hydroxylated (-111) surface of monoclinic ZrO2 with 4.5 bridging OH groups per nm², surface Zr atom (bonded to 6 O, and to N of the adsorbate; 1.5 Å below the adsorbate-free surface's top heavy atom; one of 2 alike) beside the adsorbed product of the step O-H* + Ti(NMe2)4 → O-Ti(NMe2)3* + HNMe2, surface concentration Γ = 0.75 nm⁻²
functional: HSE06 ΔSCF on r²SCAN+rVV10 geometries
remark: its lab check passed, but had no case like this; its calibration, in a metal, may not carry over; the product may have lower forms; less sure for a transition metal in a compound
core-level Zr 3d5/2 binding energy (from the vacuum level of the adsorbate-free surface, calibrated to one measured line): 186.02 eV